Calculated properties

1. Al(CH3CH(CH2)CH3)F adsorbed on Al/Rh-terminated RhAl(110): rev-vdW-DF2 shortest Al–Rh bond length between adsorbate and surface 2.54 Å, d_min(Al_ads-Al_surf) 2.73 Å, shortest F–Al bond length between adsorbate and surface 1.94 Å, internal Al-C bond length of the adsorbate 1.97 Å, max. C-C bond length (adsorbate) 1.54 Å, internal Al-F bond length of the adsorbate 1.82 Å